Computed values

| Compound | Case | Method | Remark | Lowest segregation energy, referenced to a substitutional site in bulk NiSi2 (negative values favour segregation) [eV] |
|---|---|---|---|---|
| Ru replacing Ni at the Σ5 (210) symmetric tilt boundary about [001] in fluorite-structured NiSi2 | solute coverage of one atom per 1.30 nm² | RPBE | not checked against measurements | -0.24 |